Relaxed structures from a DFT study of N2H4 adsorbed on Mo(321) precovered with 6.3 I per nm²

They can include metastable forms and reference structures, such as a clean host or a free molecule. Learned potentials proposed many of the starting structures, and made any amorphous part.

A slab (H4I7Mo66N2), relaxed in rev-vdW-DF2 with the first 30 atoms held:
79
Lattice="9.9571 0 0 -1.9914 11.1768 0 0 0 25" pbc="T T F"
Mo 0 0 6
Mo 7.966 1.863 6
Mo 5.974 3.726 6
Mo 3.983 5.588 6
Mo 1.991 7.451 6
Mo 0 9.314 6
Mo 2.987 0.532 6.841
Mo 0.996 2.395 6.841
Mo 8.961 4.258 6.841
Mo 6.97 6.121 6.841
Mo 4.978 7.983 6.841
Mo 2.987 9.846 6.841
Mo 5.974 1.065 7.683
Mo 3.983 2.927 7.683
Mo 1.991 4.79 7.683
Mo 0 6.653 7.683
Mo 7.966 8.516 7.683
Mo 5.974 10.379 7.683
Mo 8.961 1.597 8.525
Mo 6.97 3.46 8.525
Mo 4.978 5.322 8.525
Mo 2.987 7.185 8.525
Mo 0.996 9.048 8.525
Mo -0.996 10.911 8.525
Mo 3.983 0.266 9.366
Mo 1.991 2.129 9.366
Mo 0 3.992 9.366
Mo 7.966 5.854 9.366
Mo 5.974 7.717 9.366
Mo 3.983 9.58 9.366
Mo 7.004 0.796 10.219
Mo 5.017 2.654 10.223
Mo 3.007 4.508 10.206
Mo 1.016 6.384 10.205
Mo -0.989 8.253 10.225
Mo 6.986 10.114 10.222
Mo 2.035 8.756 11.031
Mo 0.025 10.618 11.034
Mo 0.046 1.301 11.082
Mo 8.024 3.179 11.062
Mo 6.017 5.046 11.067
Mo 4.023 6.895 11.054
Mo 3 1.849 11.89
Mo 1.017 3.719 11.916
Mo -0.968 5.57 11.861
Mo 6.977 7.443 11.92
Mo 5.001 9.303 11.908
Mo 3.007 11.161 11.877
Mo 6.002 2.346 12.711
Mo 2.016 6.099 12.69
Mo 0.02 7.922 12.724
Mo 8.037 0.501 12.763
Mo 3.974 4.22 12.758
Mo 8.012 9.794 12.836
Mo 1.028 10.335 13.426
Mo 1.109 1.091 13.494
Mo 8.963 2.966 13.502
Mo 6.971 4.77 13.467
Mo 2.958 8.488 13.456
Mo 4.962 6.688 13.555
Mo 3.971 1.579 14.247
Mo -0.051 5.348 14.328
Mo 8.007 7.115 14.294
Mo 5.8 9.032 14.336
Mo 3.974 10.89 14.286
Mo 1.968 3.512 14.359
H 2.252 6.613 15.39
I 5.198 3.768 15.481
I 7.942 1.286 15.626
I 8.198 9.474 15.747
N 1.469 6.112 15.854
I 2.112 9.628 16.007
N 1.971 4.823 16.263
I 1.955 1.571 16.411
I 5.009 7.326 16.443
H 2.891 4.912 16.73
H 1.135 6.667 16.659
I 8.449 5.474 16.757
H 1.297 4.438 16.94

A slab (H4I7Mo66N2), relaxed in rev-vdW-DF2 with the first 30 atoms held:
79
Lattice="9.9571 0 0 -1.9914 11.1768 0 0 0 25" pbc="T T F"
Mo 0 0 6
Mo 7.966 1.863 6
Mo 5.974 3.726 6
Mo 3.983 5.588 6
Mo 1.991 7.451 6
Mo 0 9.314 6
Mo 2.987 0.532 6.841
Mo 0.996 2.395 6.841
Mo 8.961 4.258 6.841
Mo 6.97 6.121 6.841
Mo 4.978 7.983 6.841
Mo 2.987 9.846 6.841
Mo 5.974 1.065 7.683
Mo 3.983 2.927 7.683
Mo 1.991 4.79 7.683
Mo 0 6.653 7.683
Mo 7.966 8.516 7.683
Mo 5.974 10.379 7.683
Mo 8.961 1.597 8.525
Mo 6.97 3.46 8.525
Mo 4.978 5.322 8.525
Mo 2.987 7.185 8.525
Mo 0.996 9.048 8.525
Mo -0.996 10.911 8.525
Mo 3.983 0.266 9.366
Mo 1.991 2.129 9.366
Mo 0 3.992 9.366
Mo 7.966 5.854 9.366
Mo 5.974 7.717 9.366
Mo 3.983 9.58 9.366
Mo 6.986 0.803 10.226
Mo 5.003 2.659 10.216
Mo 3.023 4.52 10.216
Mo 1.021 6.375 10.218
Mo -0.98 8.249 10.218
Mo 6.996 10.109 10.214
Mo 0.046 1.305 11.046
Mo 2.027 8.759 11.049
Mo 0.047 10.627 11.047
Mo 8.004 3.175 11.073
Mo 6.025 5.028 11.077
Mo 4.022 6.892 11.06
Mo 3.028 1.862 11.876
Mo 1 3.703 11.886
Mo -0.997 5.59 11.922
Mo 6.994 7.435 11.865
Mo 4.993 9.273 11.879
Mo 3.004 11.17 11.92
Mo 7.988 0.466 12.709
Mo 1.967 6.094 12.735
Mo 0.022 7.978 12.711
Mo 6.023 2.372 12.814
Mo 4.027 4.218 12.751
Mo 8.025 9.792 12.757
Mo 0.956 1.018 13.438
Mo 9.036 2.96 13.481
Mo 7.042 4.826 13.541
Mo 4.941 6.599 13.472
Mo 3.018 8.525 13.511
Mo 1.049 10.371 13.506
Mo 5.965 8.944 14.238
Mo 3.801 1.59 14.325
Mo 1.992 3.379 14.258
Mo 0.048 5.41 14.307
Mo 3.995 10.946 14.261
Mo 7.885 7.196 14.354
H -0.059 8.712 15.538
I 7.337 10.973 15.541
I 3.548 5.227 15.636
I 6.157 2.2 15.715
N -0.616 7.939 15.948
N 0.285 6.806 16.114
H 1.254 7.139 16.253
I 3.994 8.932 16.297
I 0.098 3.372 16.369
I 0.954 11.139 16.415
I 7.027 5.79 16.605
H -0.983 8.247 16.861
H -0.021 6.288 16.95

A slab (H4I7Mo66N2), relaxed in rev-vdW-DF2 with the first 30 atoms held:
79
Lattice="9.9571 0 0 -1.9914 11.1768 0 0 0 25" pbc="T T F"
Mo 0 0 6
Mo 7.966 1.863 6
Mo 5.974 3.726 6
Mo 3.983 5.588 6
Mo 1.991 7.451 6
Mo 0 9.314 6
Mo 2.987 0.532 6.841
Mo 0.996 2.395 6.841
Mo 8.961 4.258 6.841
Mo 6.97 6.121 6.841
Mo 4.978 7.983 6.841
Mo 2.987 9.846 6.841
Mo 5.974 1.065 7.683
Mo 3.983 2.927 7.683
Mo 1.991 4.79 7.683
Mo 0 6.653 7.683
Mo 7.966 8.516 7.683
Mo 5.974 10.379 7.683
Mo 8.961 1.597 8.525
Mo 6.97 3.46 8.525
Mo 4.978 5.322 8.525
Mo 2.987 7.185 8.525
Mo 0.996 9.048 8.525
Mo -0.996 10.911 8.525
Mo 3.983 0.266 9.366
Mo 1.991 2.129 9.366
Mo 0 3.992 9.366
Mo 7.966 5.854 9.366
Mo 5.974 7.717 9.366
Mo 3.983 9.58 9.366
Mo 6.979 0.811 10.221
Mo 4.997 2.658 10.224
Mo 3.015 4.524 10.213
Mo 1.008 6.388 10.217
Mo -0.972 8.242 10.218
Mo 7.002 10.115 10.206
Mo 4.027 6.899 11.042
Mo 0.035 1.322 11.051
Mo 8.001 3.182 11.057
Mo 6.034 5.035 11.055
Mo 2.027 8.769 11.07
Mo 0.044 10.64 11.068
Mo 4.981 9.295 11.831
Mo 4.998 0.01 11.9
Mo 3.025 1.866 11.913
Mo 1.013 3.699 11.861
Mo -0.953 5.586 11.915
Mo 7.017 7.457 11.896
Mo 7.972 0.473 12.696
Mo 3.998 4.191 12.724
Mo 2.019 6.057 12.725
Mo 7.943 9.808 12.726
Mo 6.013 2.353 12.815
Mo 0.01 7.952 12.786
Mo 5.009 6.652 13.438
Mo 0.997 1.067 13.507
Mo 9.011 2.941 13.529
Mo 6.961 4.858 13.481
Mo 3.026 8.586 13.48
Mo 0.954 10.454 13.501
Mo 2.017 3.486 14.296
Mo 0.019 5.213 14.286
Mo 5.964 9.039 14.268
Mo 4.011 10.79 14.268
Mo 3.978 1.606 14.41
Mo 7.946 7.221 14.397
N 0.028 0.83 15.544
I 3.056 6.47 15.468
N 9.008 1.915 15.601
I 5.969 3.407 15.622
I 0.106 8.898 15.616
H 7.475 11.113 15.58
H 8.1 1.552 15.936
H 9.345 2.612 16.286
H 0.662 0.896 16.36
I -0.911 5.478 16.836
I 6.495 8.434 16.835
I 3.262 11.113 16.84
I 2.491 2.662 16.884

A slab (H4I7Mo66N2), relaxed in rev-vdW-DF2 with the first 30 atoms held:
79
Lattice="9.9571 0 0 -1.9914 11.1768 0 0 0 25" pbc="T T F"
Mo 0 0 6
Mo 7.966 1.863 6
Mo 5.974 3.726 6
Mo 3.983 5.588 6
Mo 1.991 7.451 6
Mo 0 9.314 6
Mo 2.987 0.532 6.841
Mo 0.996 2.395 6.841
Mo 8.961 4.258 6.841
Mo 6.97 6.121 6.841
Mo 4.978 7.983 6.841
Mo 2.987 9.846 6.841
Mo 5.974 1.065 7.683
Mo 3.983 2.927 7.683
Mo 1.991 4.79 7.683
Mo 0 6.653 7.683
Mo 7.966 8.516 7.683
Mo 5.974 10.379 7.683
Mo 8.961 1.597 8.525
Mo 6.97 3.46 8.525
Mo 4.978 5.322 8.525
Mo 2.987 7.185 8.525
Mo 0.996 9.048 8.525
Mo -0.996 10.911 8.525
Mo 3.983 0.266 9.366
Mo 1.991 2.129 9.366
Mo 0 3.992 9.366
Mo 7.966 5.854 9.366
Mo 5.974 7.717 9.366
Mo 3.983 9.58 9.366
Mo 7.008 0.799 10.226
Mo 5.001 2.647 10.202
Mo 3.01 4.52 10.214
Mo 1.015 6.388 10.211
Mo -0.985 8.259 10.222
Mo 6.997 10.121 10.215
Mo 4.025 6.9 11.045
Mo 2.02 8.753 11.037
Mo 0.053 1.309 11.085
Mo 8.008 3.182 11.055
Mo 6.015 5.032 11.051
Mo 0.03 10.62 11.063
Mo 3.014 1.854 11.921
Mo 1.01 3.731 11.867
Mo -0.985 5.571 11.872
Mo 6.995 7.461 11.909
Mo 5.001 9.303 11.871
Mo 2.987 11.148 11.882
Mo 8.02 0.489 12.732
Mo 5.982 2.368 12.733
Mo 4.031 4.263 12.715
Mo 0.039 7.923 12.749
Mo 1.998 6.068 12.753
Mo 8.023 9.827 12.829
Mo 1.056 1.076 13.518
Mo 8.988 2.977 13.492
Mo 7.02 4.835 13.506
Mo 4.983 6.62 13.484
Mo 2.965 8.41 13.481
Mo 1.08 10.384 13.486
Mo 8.015 7.207 14.242
Mo 3.949 10.814 14.243
Mo 3.993 1.694 14.338
Mo 1.996 3.451 14.264
Mo 5.75 9.056 14.284
Mo 0.022 5.324 14.398
I 6.961 1.859 15.441
I 8 9.607 15.775
I 4.185 7.558 16.067
H 0.908 7.919 16.088
I 0.429 2.154 16.194
H 2.036 5.912 16.231
I 1.828 10.772 16.256
I 3.822 3.661 16.446
I 7.6 5.386 16.354
N 1.014 5.95 16.35
N 0.736 7.286 16.886
H -0.284 7.316 17.018
H 0.816 5.288 17.112

A slab (H4I7Mo66N2), relaxed in rev-vdW-DF2 with the first 30 atoms held:
79
Lattice="9.9571 0 0 -1.9914 11.1768 0 0 0 25" pbc="T T F"
Mo 0 0 6
Mo 7.966 1.863 6
Mo 5.974 3.726 6
Mo 3.983 5.588 6
Mo 1.991 7.451 6
Mo 0 9.314 6
Mo 2.987 0.532 6.841
Mo 0.996 2.395 6.841
Mo 8.961 4.258 6.841
Mo 6.97 6.121 6.841
Mo 4.978 7.983 6.841
Mo 2.987 9.846 6.841
Mo 5.974 1.065 7.683
Mo 3.983 2.927 7.683
Mo 1.991 4.79 7.683
Mo 0 6.653 7.683
Mo 7.966 8.516 7.683
Mo 5.974 10.379 7.683
Mo 8.961 1.597 8.525
Mo 6.97 3.46 8.525
Mo 4.978 5.322 8.525
Mo 2.987 7.185 8.525
Mo 0.996 9.048 8.525
Mo -0.996 10.911 8.525
Mo 3.983 0.266 9.366
Mo 1.991 2.129 9.366
Mo 0 3.992 9.366
Mo 7.966 5.854 9.366
Mo 5.974 7.717 9.366
Mo 3.983 9.58 9.366
Mo 6.977 0.8 10.206
Mo 4.998 2.654 10.215
Mo 3.008 4.525 10.222
Mo 1.01 6.39 10.208
Mo -0.966 8.245 10.217
Mo 6.999 10.104 10.217
Mo 0.045 1.309 11.045
Mo 8.012 3.174 11.074
Mo 6.02 5.023 11.052
Mo 4.027 6.892 11.051
Mo 2.037 8.761 11.077
Mo 0.052 10.627 11.053
Mo 5.002 0 11.896
Mo 3.011 1.853 11.903
Mo 1.002 3.73 11.904
Mo -0.961 5.585 11.882
Mo 6.978 7.41 11.9
Mo 4.991 9.309 11.888
Mo 7.981 0.492 12.723
Mo 4.004 4.214 12.714
Mo 7.965 9.784 12.709
Mo 5.998 2.338 12.777
Mo 2.015 6.078 12.761
Mo 0.043 7.938 12.761
Mo 0.995 1.041 13.437
Mo 9.008 2.993 13.494
Mo 6.945 4.755 13.491
Mo 5.044 6.655 13.476
Mo 3.035 8.566 13.467
Mo 0.946 10.419 13.497
Mo 3.888 1.602 14.347
Mo 2.036 3.497 14.285
Mo 7.987 7.105 14.276
Mo 5.943 9.145 14.258
Mo 3.926 10.809 14.35
Mo -0.129 5.3 14.417
I 8.94 0.681 15.458
I 5.967 3.217 15.648
I 2.405 6.046 15.595
I -0.196 8.91 15.629
I 6.057 7.286 16.367
H 8.34 4.358 16.553
N -0.647 4.698 16.576
H -0.038 3.874 16.731
I 2.392 2.197 16.778
I 3.277 10.551 16.958
H 0.204 6.295 17.451
N -0.558 5.646 17.671
H -0.296 5.143 18.526
